{"compound": "Rb2Sr(SeO3)2", "space_group": "R-3m", "method": "r²SCAN", "maximum zone-center phonon frequency without the nonanalytic correction [1/cm]": 814, "wavenumber of the most intense infrared absorption band [1/cm]": 742, "relative contribution of the strongest band to the total infrared intensity [%]": 65, "IIR of the most intense line [km/mol per formula unit]": 2618, "volume-normalised total infrared band strength [km/mol per Å³]": 19.47}
{"compound": "Sb3O3(BO3)", "space_group": "R3", "method": "r2SCAN+rVV10", "maximum zone-center phonon frequency without the nonanalytic correction [1/cm]": 1221, "frequency of the most intense Raman mode in the 120–400 cm⁻¹ range [1/cm]": 380, "absolute Raman efficiency of the dominant line in the 120–400 cm⁻¹ window [10⁻⁹ per cm and steradian]": 285.0, "total Raman dS/dΩ (non-LO modes, 120–400 cm⁻¹) [10⁻⁹ per cm and steradian]": 865.4, "area of the dominant Raman band in the 120–400 cm⁻¹ window normalised to the whole-spectrum area [%]": 24}
{"compound": "KZn2(BO3)Cl2", "space_group": "R32", "method": "r²SCAN", "maximum zone-center phonon frequency without the nonanalytic correction [1/cm]": 1268, "wavenumber of the most intense infrared absorption band [1/cm]": 1268, "relative contribution of the strongest band to the total infrared intensity [%]": 67, "IIR of the most intense line [km/mol per formula unit]": 2760, "volume-normalised total infrared band strength [km/mol per Å³]": 22.24}
{"compound": "Mg2(CO3)I2", "space_group": "P321", "method": "r²SCAN", "maximum zone-center phonon frequency without the nonanalytic correction [1/cm]": 1485, "frequency of the most intense Raman mode in the 120–400 cm⁻¹ range [1/cm]": 196, "absolute Raman efficiency of the dominant line in the 120–400 cm⁻¹ window [10⁻⁹ per cm and steradian]": 29.6, "total Raman dS/dΩ (non-LO modes, 120–400 cm⁻¹) [10⁻⁹ per cm and steradian]": 55.3, "area of the dominant Raman band in the 120–400 cm⁻¹ window normalised to the whole-spectrum area [%]": 11}
{"compound": "PbSeF6", "space_group": "R-3", "method": "r²SCAN", "maximum zone-center phonon frequency without the nonanalytic correction [1/cm]": 544}
{"compound": "bismuth oxide fluoride", "space_group": "Pnma", "method": "r2SCAN+rVV10", "maximum zone-center phonon frequency without the nonanalytic correction [1/cm]": 516, "ν (strongest Raman line) [1/cm]": 220, "scattering efficiency S of the strongest band at Raman shifts above 50 cm⁻¹ [10⁻⁹ per cm and steradian]": 601.7, "total Raman efficiency S_tot for shifts above 50 cm⁻¹ without LO lines [10⁻⁹ per cm and steradian]": 1448.9, "area of the strongest Raman peak normalized to the total area above 50 cm⁻¹ (LO phonons omitted) [%]": 42}
{"compound": "Ta3NbN6", "space_group": "Cmm2", "method": "r²SCAN", "maximum zone-center phonon frequency without the nonanalytic correction [1/cm]": 779, "wavenumber of the softest optical phonon [1/cm]": 136, "rms vibrational wavenumber [1/cm]": 468}
{"compound": "NaB6", "space_group": "Pm-3m", "method": "r²SCAN", "maximum zone-center phonon frequency without the nonanalytic correction [1/cm]": 1316, "wavenumber of the softest optical phonon [1/cm]": 140, "ν(Na) for oscillation in unison with its own images [1/cm]": 120}
{"compound": "RbGaBr4", "space_group": "Pnma", "method": "r2SCAN+rVV10", "maximum zone-center phonon frequency without the nonanalytic correction [1/cm]": 294}
{"compound": "Li2SrSi", "space_group": "Pmmn", "method": "r²SCAN", "maximum zone-center phonon frequency without the nonanalytic correction [1/cm]": 410, "wavenumber of the softest optical phonon [1/cm]": 94, "ν(Sr) for oscillation in unison with its own images [1/cm]": 100}
{"compound": "Lu7Y2Pd6Cu", "space_group": "P4/mmm", "method": "r²SCAN", "maximum zone-center phonon frequency without the nonanalytic correction [1/cm]": 140, "wavenumber of the softest optical phonon [1/cm]": 20, "ν(Y) for oscillation in unison with its own images [1/cm]": 96}
{"compound": "YTi2O5F", "space_group": "Cm", "method": "r²SCAN", "maximum zone-center phonon frequency without the nonanalytic correction [1/cm]": 771, "frequency of the most intense Raman mode in the 120–400 cm⁻¹ range [1/cm]": 169, "absolute Raman efficiency of the dominant line in the 120–400 cm⁻¹ window [10⁻⁹ per cm and steradian]": 944.3, "total Raman dS/dΩ (non-LO modes, 120–400 cm⁻¹) [10⁻⁹ per cm and steradian]": 1615.9, "area of the dominant Raman band in the 120–400 cm⁻¹ window normalised to the whole-spectrum area [%]": 40}